| Crystal | Space group | Method | Result |
|---|---|---|---|
| AgHfCl6 | C2/m | r2SCAN+rVV10 | calculated minimum direct energy gap 0.62 eV; calculated fundamental gap including spin–orbit effects 0.56 eV |
| molybdenum tetrachloride (MoCl4) | P-31m | hybrid DFT (HSE06) | calculated minimum direct energy gap 1.49 eV |
| KNa2VF6 | P21/c | r2SCAN+U | calculated minimum direct energy gap 1.88 eV |
| Cs2SiTeS2 | C2/m | hybrid DFT (HSE06) | calculated minimum direct energy gap 3.32 eV; calculated fundamental gap including spin–orbit effects 3.19 eV; calculated minimum direct band gap with spin-orbit coupling 3.19 eV |
| Ca3Ce2TiP6 | C2/m | hybrid DFT (HSE06) | calculated minimum direct energy gap 1.17 eV; calculated fundamental gap including spin–orbit effects 0.57 eV |
| Na3Rh3SnO8 | R-3m | hybrid DFT (HSE06) | calculated minimum direct energy gap 3.13 eV; calculated fundamental gap including spin–orbit effects 3.14 eV; calculated minimum direct band gap with spin-orbit coupling 3.14 eV |
| FrHS2O7 | P-1 | hybrid DFT (HSE06) | calculated minimum direct energy gap 7.24 eV; calculated fundamental gap including spin–orbit effects 7.22 eV; calculated minimum direct band gap with spin-orbit coupling 7.22 eV |
| CaP3O9 | C2221 | DFT (r2SCAN) | calculated minimum direct energy gap 0.40 eV |